Simulation summary

Task: estimate the r²SCAN ΔSCF on r²SCAN+rVV10 geometries result for a Cl atom (bonded to Si) of intact adsorbed SiHCl3 on bare Al(111) (coverage 0.91 per nm²) (remark: not checked against measurements; partly dissociated, with a bond stretched by over 18%; at best metastable, as a reacted form is lower).
Answer: initial-state part of the Cl 2p3/2 shift (relative to Cl bonded to Si in gaseous SiHCl3, after adding the adsorbate-free surface's work function) -1.04 eV